Simulation summary

When one impact of a neutral 50 eV Ar atom on Cl/Si(111) with one Cl atop every surface Si atom (incident along the surface normal, aim point 0.1 Å from the topmost Si, trajectory 0.10 Å from Cl (2.1 Å above the top) and 0.10 Å from a top Si, T = 0 K) is calculated with PBEsol on r2SCAN geometries (remark: not checked against measurements; the slab is thin for this impact; one trajectory, not a mean), the E(relaxed slab) + E(departed species at rest) − E(initial slab) − E(free projectile) is 6.00 eV.